Simulation summary

As2 In1 Ni7 in I4/mmm, No. 139 by r2SCAN meta-GGA -> net magnetization 0.0 μB/atom
K1 Li1 Te1 in P4/nmm, No. 129 by HSEsol -> net magnetization 0.0 μB/atom